Computed values

We ran DFT (r2SCAN) on ε-TaN(10-11) surface in P-62m (terminated by N over Ta) and found that its direction-averaged surface stress (tensile positive) is 3.0 N/m.

We ran r2SCAN+rVV10 on the (010) surface of CsPbPSe4 in Pnma (ending in half a plane of Se over CsPbPSe2) and found that its direction-averaged surface stress (tensile positive) is -0.1 N/m.

When the (0001) surface of InGaO3 in R-3 (ending in Ga over 3 O) is calculated with DFT (r2SCAN), the direction-averaged surface stress (tensile positive) is -4.1 N/m.

When the (01-12) surface of SnP3 in R-3m (ending in half a plane of Sn over P) is calculated with DFT (r2SCAN), the direction-averaged surface stress (tensile positive) is -0.5 N/m.

We ran DFT (r2SCAN) on the (001) facet of zirconium iron phosphide (ZrFe<sub>4</sub>P<sub>2</sub>) in P4<sub>2</sub>/mnm (terminated by ZrFe<sub>4</sub>P<sub>2</sub> over ZrFe<sub>4</sub>P<sub>2</sub>) and found that its direction-averaged surface stress (tensile positive) is 0.8 N/m.

We ran DFT (r2SCAN) on the (111) facet of barium indium oxide (Ba<sub>6</sub>In<sub>2</sub>O) in Fm-3m (terminated by Ba<sub>3</sub>In over O) and found that its direction-averaged surface stress (tensile positive) is 0.3 N/m.

We ran DFT (r2SCAN) on the (100) facet of Zr-Au-In compound Zr<sub>3</sub>AuIn<sub>2</sub> in P4/mmm (terminated by half a plane of AuIn<sub>2</sub> over 3 Zr) and found that its direction-averaged surface stress (tensile positive) is 0.8 N/m.

We ran DFT (r2SCAN) on the (10-10) surface of Ca9Ge3N2 in P-3m1 (ending in half a plane of CaGe over 2 Ca) and found that its direction-averaged surface stress (tensile positive) is 0.0 N/m.

We ran DFT (r2SCAN) on the (10-1) facet of lanthanum copper tungsten oxide (LaCuW<sub>2</sub>O<sub>8</sub>) in P-1 (terminated by O over O) and found that its direction-averaged surface stress (tensile positive) is 0.6 N/m.

We ran r2SCAN+rVV10 on the (10-11) facet of barium calcium antimonide (BaCa<sub>2</sub>Sb<sub>2</sub>) in P-3m1 (terminated by Ca over Sb) and found that its direction-averaged surface stress (tensile positive) is 0.5 N/m.

We ran DFT (r2SCAN) on the (001) surface of Ag2FeSnS4 in I-42m (ending in half a plane of Ag over 2 S, pattern: 1 of 2 that end so) and found that its direction-averaged surface stress (tensile positive) is -0.3 N/m.

We ran DFT (r2SCAN) on the (010) facet of scandium cobalt silicide (Sc<sub>2</sub>CoSi<sub>2</sub>) in C2/m (terminated by Sc<sub>2</sub>CoSi<sub>2</sub> over Sc<sub>2</sub>CoSi<sub>2</sub>) and found that its direction-averaged surface stress (tensile positive) is 1.1 N/m.

We ran r2SCAN+rVV10 on the (001) surface of C6H4Cl3CsN2O3 in P21/m (ending in Cl (out of HCl) over Cl, C, C, H (out of HCl) and N) and found that its direction-averaged surface stress (tensile positive) is 0.0 N/m.

When 4H-ZnS(10-10) surface in P6<sub>3</sub>mc (terminated by half a plane of Zn<sub>2</sub>S<sub>2</sub> over ZnS) is calculated with DFT (r2SCAN), the direction-averaged surface stress (tensile positive) is -0.1 N/m.

We ran DFT (r2SCAN) on beta-W(111) surface (terminated by half a plane of W over 3 W) and found that its direction-averaged surface stress (tensile positive) is 3.7 N/m.

When Cu<sub>2</sub>MgSiSe<sub>2</sub>S<sub>2</sub>(100) surface in C2 (terminated by half a plane of Cu over SeS) is calculated with DFT (r2SCAN), the direction-averaged surface stress (tensile positive) is 0.0 N/m.

We ran DFT (r2SCAN) on the (001) surface of GdScS3 in Pnma (ending in 2 S over S) and found that its direction-averaged surface stress (tensile positive) is 1.0 N/m.

We ran DFT (r2SCAN) on the (110) facet of scandium ruthenium germanide (ScRuGe<sub>2</sub>) in Pbam (terminated by 2 Ge over 2 Sc and ScRu<sub>2</sub>Ge<sub>4</sub>) and found that its direction-averaged surface stress (tensile positive) is 2.3 N/m.

When the (110) facet of Pb<sub>2</sub>O(SO<sub>4</sub>) in C2/m (terminated by Pb over O) is calculated with DFT (r2SCAN), the direction-averaged surface stress (tensile positive) is 0.0 N/m.

When the (101) facet of platinum germanide (PtGe<sub>2</sub>) in Pnnm (terminated by Ge over Pt) is calculated with DFT (r2SCAN), the direction-averaged surface stress (tensile positive) is 0.4 N/m.

We ran DFT (r2SCAN) on the (10-10) facet of Yb-Sn compound Yb<sub>2</sub>Sn in P6<sub>3</sub>/mmc (terminated by YbSn over 2 Yb) and found that its direction-averaged surface stress (tensile positive) is 1.3 N/m.

When the (101) facet of yttrium platinum germanide (YPtGe) in Pnma (terminated by Y<sub>2</sub>PtGe over Pt) is calculated with DFT (r2SCAN), the direction-averaged surface stress (tensile positive) is 0.8 N/m.

When the (101) facet of Y-Pd-Sn compound YPdSn in Pnma (terminated by Y over YPdSn) is calculated with DFT (r2SCAN), the direction-averaged surface stress (tensile positive) is 0.5 N/m.

When the (001) facet of niobium sulfide (Nb<sub>5</sub>S<sub>2</sub>) in I4/mmm (terminated by S over Nb) is calculated with r2SCAN+rVV10, the direction-averaged surface stress (tensile positive) is 0.7 N/m.